transition-state theory on r2SCAN+rVV10 gives one CO molecule in amorphous TiSi2O6 network (at one cell's bottleneck, in a ring of 3 Ti, 3 Si and 6 O atoms, centred 2.06 Å from the nearest atom of the undisturbed glass, closest contact C to O 2.52 Å) (remark: not checked against measurements; a learned potential made the glass; uncertain by an order of magnitude or more; a real film may be far more permeable) a log10 of the permeability in mol/(m s Pa) (that cell's, dilute gas, 25 °C) of -32.9, a log10 of the permeability in mol/(m s Pa) (that cell's, dilute gas, 200 °C) of -26.6, a log10 of the permeability in mol/(m s Pa) (that cell's, dilute gas, 400 °C) of -23.3 and a log10 of the permeability in mol/(m s Pa) (that cell's, dilute gas, 900 °C) of -19.8.
transition-state theory on r2SCAN+rVV10 predicts that one H2O molecule in amorphous GeSe (at one cell's bottleneck, centred 2.07 Å from the nearest atom of the undisturbed glass, closest contact H to Se 2.00 Å) (remark: not checked against measurements; a learned potential made the glass; bonds of the glass change; what the saddle joins is unconfirmed; the barrier is only a lower bound for its path; a lower path may be missing; uncertain by an order of magnitude or more; a real film may be far more permeable) has a log10 of the permeability in mol/(m s Pa) (that cell's, dilute gas, 200 °C) of -25.9 and a log10 of the permeability in mol/(m s Pa) (that cell's, dilute gas, 400 °C) of -22.9.